* WRuN2 (P3m1): PBEsol (remark: without LO-TO splitting) highest optical phonon frequency at Γ 730 cm⁻¹
* Fe3Al (Fm-3m), at 10 GPa: MEAM (force field) (remark: without LO-TO splitting) highest optical phonon frequency at Γ 367 cm⁻¹